Calculated properties

NiPdCu₂ in Pmmn, #59 was studied in DFT-r2SCAN, where its net magnetic moment μ equals 0.00 μB/atom.
Ta₆MnAl in Pm-3, #200 was studied in DFT-r2SCAN, where its net magnetic moment μ equals 0.08 μB/atom.
V3Ni4Si4 in Immm was studied in DFT-r2SCAN, where its net magnetic moment μ equals 0.00 μB/atom.
Within DFT-r2SCAN, Ti2FeCo3 in P-3m1 is found to have a net magnetic moment μ of 1.10 μB/atom.
Within DFT-r2SCAN, Y₉Mg₄Ru in P6₃/mmc, #194 is found to have a net magnetic moment μ of 0.09 μB/atom.
Co₆Ni₅Pt in Immm, #71 was studied in DFT-r2SCAN, where its net magnetic moment μ equals 1.27 μB/atom.
Y3Al in P63/mmc was studied in DFT-r2SCAN, where its net magnetic moment μ equals 0.34 μB/atom.
Hf₃Zr₃Al₂ in R32, #155 was studied in DFT-r2SCAN, where its net magnetic moment μ equals 0.05 μB/atom.
LiCr₅S₈ in Cm, #8 was studied in DFT-r2SCAN, where its net magnetic moment μ equals 0.00 μB/atom.
Within DFT-r2SCAN, AgCu₂SiF₈ in P-1, #2 is found to have a net magnetic moment μ of 0.08 μB/atom.
Within DFT-r2SCAN, La₂AuGe in P2₁/m, #11 is found to have a net magnetic moment μ of 0.14 μB/atom.
FeGeOS in P2₁2₁2₁, #19 was studied in DFT-r2SCAN, where its net magnetic moment μ equals 0.00 μB/atom.
Ba₃Fe₂PtO₉ in P6₃mc, #186 was studied in r²SCAN+U, where its net magnetic moment μ equals 0.00 μB/atom.
Within DFT-r2SCAN, Ca₂CuN₂ in I4/mmm, #139 is found to have a net magnetic moment μ of 0.19 μB/atom.
Within r²SCAN+rVV10, K₄CoP₂S₈ in P-1, #2 is found to have a net magnetic moment μ of 0.00 μB/atom.
V₂Fe₂Au in P4/mbm, #127 was studied in DFT-r2SCAN, where its net magnetic moment μ equals 0.18 μB/atom.
AgMg(SO₄)₂ in P-1, #2 was studied in DFT-r2SCAN, where its net magnetic moment μ equals 0.00 μB/atom.
Within DFT-r2SCAN, AgHg(CO₃)₂ in C2/c, #15 is found to have a net magnetic moment μ of 0.00 μB/atom.
Within DFT-r2SCAN, Sc₄GaBiN in Cmcm, #63 is found to have a net magnetic moment μ of 0.11 μB/atom.
Within DFT-r2SCAN, MnAu8Zn2 in C2/m is found to have a net magnetic moment μ of 0.42 μB/atom.
Within DFT-r2SCAN, VWMn₂ in P4/mmm, #123 is found to have a net magnetic moment μ of 0.43 μB/atom.
Within DFT-r2SCAN, Na₂PdF₅ in C2/m, #12 is found to have a net magnetic moment μ of 0.00 μB/atom.
InCrTe₂ in P-3m1, #164 was studied in r²SCAN+rVV10, where its net magnetic moment μ equals 0.00 μB/atom.
Rb₂CuHgF₆ in I4/mmm, #139 was studied in r²SCAN+U, where its net magnetic moment μ equals 0.00 μB/atom.